Simulation summary

Task: estimate the PET-OMAD-S (machine-learned potential) result for CuNi4FeS8 (space group F-43m, cubic).
Answer: V/N 14 Å³/atom

Q: What does r2SCAN meta-GGA give for ordered Ga0.25In0.25Al0.5N (space group P2/m, monoclinic)?
A: The calculated energy gap is 1.9 eV.